Q: What does HSE06 give for a La_Hf-Ta_Hf pair in ZrHfO4 in Pc (polar orthorhombic phase, Hf and Zr in alternate (001) planes, charge +1, spin 1/2, about C1 symmetry, nucleus: O with 1 O at 2.08 Å, 2 Hf at 2.21 to 2.25 Å and 2 Zr at 2.22 to 2.33 Å, 2.08 Å from the atom with the most spin) (remark: a lower, rearranged state exists)?
A: The local p-channel spin population (PAW-sphere projection) is 0.347 electrons.

Q: What does rev-vdW-DF2 give for ring opening of adsorbed cyclo[CCCHCHCH] to CCHCHCHC* on Rh(100)?
A: The d(C–C) at the saddle point for the bond being cleaved is 2.07 Å, the ν‡ (magnitude of the imaginary frequency, fixed slab) is 461 1/cm, the net QTAIM charge on the adsorbate in the transition state is -0.40 e and the ΔZPE‡ (forward) is -0.08 eV.

Q: What does PBEsol ΔSCF on r2SCAN+rVV10 geometries give for a surface Pd atom (bonded to 9 Pd, and to Cl of the adsorbate; level with the adsorbate-free surface's top heavy atom; one of 2 alike) beside reacted HCl (split into Cl (on Pd) and H (on Pd)) on bare Pd(111) slab (at a coverage of 0.95/nm²) (remark: other products may be lower)?
A: The Pd 3d5/2 core-level binding energy (CLBE, Fermi-level reference, aligned to one measured peak) is 335.01 eV and the palladium 3d5/2 core-electron binding energy shift (ΔCEBE) from the same level in the substrate is -0.07 eV.

Q: What does r2SCAN give for a (100) slab of SnCu3 in Pmmn (D0a structure, axes b < c < a, 16.4 Å slab, with a stepped cut in a cell of 4.28 × 9.56 Å)?
A: The electron work function is 4.47 eV.